1. hexagonal GaN (space group P6₃mc, #186), Sc substituting for Ga at an undissociated basal screw dislocation, Burgers vector 1/3⟨11-20⟩, line along ⟨11-20⟩, core structure: shuffle set, in the middle of a six-membered ring, one defect per 12.7 Å of line: HSE06 on r2SCAN geometries (remark: the same calculation in r2SCAN missed its lab check in Si) binding energy to the dislocation (positive if they attract, Fermi level 0.16 eV above the valence band) 0.99 eV, binding energy to the dislocation (positive if they attract, Fermi level 2.98 eV above the valence band) 0.99 eV
2. cubic AlAs (space group F4̄3m, #216), substitutional Cu on the Al site at the Al-core 90° Shockley partial, Burgers vector 1/6⟨112⟩, line along ⟨110⟩, glide plane (111), core structure: glide set, with the double-period reconstruction, one defect per 16.1 Å of line: dielectric-dependent r2SCAN hybrid on r2SCAN geometries (remark: the same calculation in r2SCAN missed its lab check in Si; includes the potential of a charged line, which depends on the cell) binding energy to the dislocation (positive if they attract, Fermi level at mid-gap, charge +2 at the core and -1 in the bulk) 1.74 eV